First-principles data

* Y substituting for Ti in amorphous TiB$_2$, site-averaged: RPBE on r²SCAN geometries (remark: not checked against measurements; a learned potential made the glass; some hops end in hardly any well; sites were chosen for an easy hop of the host's atom) barrier to hop into a neighbouring Ti vacancy 1.04 eV